Computed values

dangling bond on an As atom bonded to one Al, one Ga and one In, near the interface of Al₂O₃ with As-terminated In₀.₅Ga₀.₅As(001), 1.0 Å into the In0.5Ga0.5As from interface 2, the lower As-terminated (001) face of In0.5Ga0.5As against Al2O3, total charge 0, reaction: As-H + HCl → As-Cl + H2 / r2SCAN (remark: one path at one site in one model; an end point may not be fully relaxed; the path dips below its end; not checked against measurements) / energy of the reaction end point, taking the isolated charge-neutral passivated site plus HCl(g) as zero: 0.68 eV
C DB with three Si nearest neighbours near the interface of SiO2/4H-SiC, polar faces, 0.8 Å into the 4H-SiC from interface 2, the C face, (000-1), of 4H-SiC against SiO2, total charge 0, reaction: C-H + HCl → C-Cl + H2 / r2SCAN+rVV10 (remark: one path at one site in one model; an end point may not be fully relaxed; the products have a lower arrangement; not checked against measurements) / energy of the reaction end point, taking the isolated charge-neutral passivated site plus HCl(g) as zero: 4.58 eV